Simulation summary

r²SCAN predicts that GeTe (R3m) (polar rhombohedral structure, in tension along [2-1-13], other stresses relaxed) has a tensile modulus at low strain of 28.2 GPa.
r²SCAN gives cubic silver (Fm-3m) (in tension along [100], other stresses relaxed) a tensile modulus at low strain of 41 GPa.
r²SCAN predicts that tetragonal silica (P4_12_12) (α-cristobalite structure, in tension along [001], other stresses relaxed) has a tensile modulus at low strain of 49 GPa.